DFT results

- amorphous InGaZnO4 with 6.9 OH per nm², surface Ga atom (bonded to 3 O, and to N of the adsorbate; 1.2 Å below the adsorbate-free surface's top heavy atom) beside the adsorbed product of the step O-Zr(NEtMe)3* + H2O → O-Zr(NEtMe)2(OH)* + HNEtMe (earlier: Zr(NEtMe)4 binds at O-H and loses NEtMe as HNEtMe), coverage 0.86 per nm²: PBEsol ΔSCF on r2SCAN+rVV10 geometries (remark: its lab check passed, but had no case like this; one small patch, and a learned potential made the glass; the surface is metastable, as it has a lower form; its calibration, in a metal, may not carry over; the product may have lower forms) core-level Ga 2p3/2 binding energy (from the vacuum level of the adsorbate-free surface, calibrated to one measured line) 1121.85 eV
- GaN(0001), with H on three in four of the top Ga atoms: r2SCAN ΔSCF on r2SCAN+rVV10 geometries (remark: its lab check passed, but had no case like this; the slab has an unscreened polarization field; its calibration, in a metal, may not carry over) core-level Ga 2p3/2 binding energy (interior line, about 4 Å deep, from the vacuum level, calibrated to one measured line) 1122.82 eV